Task: estimate the RPBE result for fcc Cu with interstitial O at its Σ5 (310)[001] symmetric tilt grain boundary (0.20 nm² of GB area per O atom, stretched perpendicular to the GB plane at 0 K, in-plane lattice parameters fixed, bicrystal of 40 sites, 3.6 Å minimum width, GBs 12 Å apart, strain measured from the undoped bicrystal length, tension taken as positive) (remark: not fully relaxed).
Answer: normal stress under 21% tensile strain 5.1 GPa